Calculated properties

Formula; Space group; System; Method; Result
CrB-type nickel monoboride; -; shear strain of +4.5% between the [100] and [010] directions; AM05; "density of states within about 0.2 eV of the Fermi energy 0.293 states/eV per atom; mean Fermi speed 4.451 10⁵ m/s"
Mo4Nb2Ti; R3m; -; optB86b-vdW; density of states within about 0.2 eV of the Fermi energy 0.770 states/eV per atom
Hf2Pt3Al; R-3m; -; DFT-HSE06; density of states within about 0.2 eV of the Fermi energy 0.479 states/eV per atom
GeVZr; I4/mmm; -; DFT-HSE06; density of states within about 0.2 eV of the Fermi energy 0.368 states/eV per atom
AuIn2; I4/mcm; -; WC; density of states within about 0.2 eV of the Fermi energy 0.367 states/eV per atom
CuHfPd3Zn; R3m; -; DFT-HSE06; density of states within about 0.2 eV of the Fermi energy 0.381 states/eV per atom
GaLa2Te; R-3m; -; DFT-r2SCAN; "density of states within about 0.2 eV of the Fermi energy 0.611 states/eV per atom; mean Fermi speed 3.677 10⁵ m/s; intraband plasma frequency ωp (isotropic average) 2.682 eV; in-plane Drude plasma frequency 3.056 eV; intraband plasma energy for polarisation parallel to the c axis 1.706 eV; (ρλ)_avg over directions 27.16 10⁻¹⁶ Ω m²"
Cu2MgPd3; P-3m1; constrained to the Pd3AgCu2 lattice; r2SCAN+D3(BJ); density of states within about 0.2 eV of the Fermi energy 0.394 states/eV per atom
Ti2GaN; R-3m; at 5 GPa; DFT-r2SCAN; "density of states within about 0.2 eV of the Fermi energy 0.379 states/eV per atom; mean Fermi speed 3.725 10⁵ m/s"
C2NV3; Immm; -; DFT-PBEsol; "density of states within about 0.2 eV of the Fermi energy 0.607 states/eV per atom; G_VRH 217.8 GPa; VRH Young's modulus 535.8 GPa; ν (Hill average) 0.230; polycrystalline P-wave velocity 10.08 km/s; vt (polycrystal) 5.968 km/s"
CN3Nb2W2; P3m1; -; r2SCAN+SOC; density of states within about 0.2 eV of the Fermi energy 0.258 states/eV per atom
ZrCuAl; P63/mmc; -; TPSS; density of states within about 0.2 eV of the Fermi energy 0.818 states/eV per atom
IrNiSi; P42/mmc; -; DFT (LDA); "density of states within about 0.2 eV of the Fermi energy 0.402 states/eV per atom; G_VRH 82.65 GPa; VRH Young's modulus 222.9 GPa; second-order elastic constant C11 336.9 GPa; second-order elastic constant C12 224.6 GPa; second-order elastic constant C13 166.8 GPa"
CMo3N3Ta; P3m1; -; DFT-r2SCAN; density of states within about 0.2 eV of the Fermi energy 0.550 states/eV per atom
AlCuPdZr; F-43m; -; DFT-PBEsol; "density of states within about 0.2 eV of the Fermi energy 0.403 states/eV per atom; mean Fermi speed 4.414 10⁵ m/s; G_VRH 36.02 GPa; VRH Young's modulus 100.2 GPa; second-order elastic constant C11 182.8 GPa; second-order elastic constant C12 139.1 GPa"
F6HgRh; R-3; -; DFT-PBEsol; "density of states within about 0.2 eV of the Fermi energy 0.766 states/eV per atom; spin polarization near the Fermi level -94.79 %; maximum spin magnetic moment on a single atom 0.570 μB"
IrPdTi6; I4/mmm; -; WC; density of states within about 0.2 eV of the Fermi energy 1.177 states/eV per atom
Mg2CoSn; P63/mmc; -; BLYP; density of states within about 0.2 eV of the Fermi energy 0.558 states/eV per atom
MoRu2Si; P4/mmm; -; DFT-r2SCAN; "density of states within about 0.2 eV of the Fermi energy 0.539 states/eV per atom; mean Fermi speed 5.544 10⁵ m/s; intraband plasma frequency ωp (isotropic average) 6.298 eV; in-plane Drude plasma frequency 7.107 eV; intraband plasma energy for polarisation parallel to the c axis 4.239 eV; (ρλ)_avg over directions 8.401 10⁻¹⁶ Ω m²"
Nb3Ru; Immm; -; optB86b-vdW; "density of states within about 0.2 eV of the Fermi energy 0.625 states/eV per atom; mean Fermi speed 5.329 10⁵ m/s"
C2V2Zr; Immm; constrained to the ZrTa2C2 lattice; DFT-r2SCAN; "density of states within about 0.2 eV of the Fermi energy 0.444 states/eV per atom; intraband plasma frequency ωp (isotropic average) 3.258 eV; (ρλ)_avg over directions 18.11 10⁻¹⁶ Ω m²"
TiCoAgCu; F-43m; -; DFT (LDA); "density of states within about 0.2 eV of the Fermi energy 0.934 states/eV per atom; mean Fermi speed 2.779 10⁵ m/s; maximum spin magnetic moment on a single atom 0.000 μB"
Ag2Al2Cu2HfZr; P-4m2; -; DFT-r2SCAN; density of states within about 0.2 eV of the Fermi energy 0.324 states/eV per atom
CuRhScSi; F-43m; -; DFT (LDA); "density of states within about 0.2 eV of the Fermi energy 0.523 states/eV per atom; mean Fermi speed 4.337 10⁵ m/s"
PSc2Se; R-3m; -; DFT-PBEsol; "density of states within about 0.2 eV of the Fermi energy 0.381 states/eV per atom; mean Fermi speed 5.749 10⁵ m/s; G_VRH 63.73 GPa; VRH Young's modulus 156.5 GPa; second-order elastic constant C11 178.0 GPa; second-order elastic constant C12 47.98 GPa"
C4Hf2NbV; Cmmm; -; r2SCAN+SOC; density of states within about 0.2 eV of the Fermi energy 0.392 states/eV per atom
MnPtNi4; Cmmm; -; WC; "density of states within about 0.2 eV of the Fermi energy 1.079 states/eV per atom; spin polarization near the Fermi level -39.31 %; maximum spin magnetic moment on a single atom 3.338 μB"
β-AuTi3; Pm-3n; -; PBEsol+SOC; density of states within about 0.2 eV of the Fermi energy 0.960 states/eV per atom
Cu2MnSSe3Sn; Cm; -; PBEsol+SOC; "density of states within about 0.2 eV of the Fermi energy 0.114 states/eV per atom; maximum spin magnetic moment on a single atom 4.140 μB; maximum magnitude of the site-projected orbital moment 0.011 μB"
CMo2N3Zr2; Cmmm; constrained to the Zr2Nb2CN3 lattice; MS-B86bl; density of states within about 0.2 eV of the Fermi energy 0.528 states/eV per atom
Au6Pd; P4/mmm; -; LDA (VWN); density of states within about 0.2 eV of the Fermi energy 0.310 states/eV per atom
VTa5Pt2; P-4m2; -; WC; "density of states within about 0.2 eV of the Fermi energy 1.199 states/eV per atom; spin polarization near the Fermi level 9.57 %; maximum spin magnetic moment on a single atom 0.461 μB"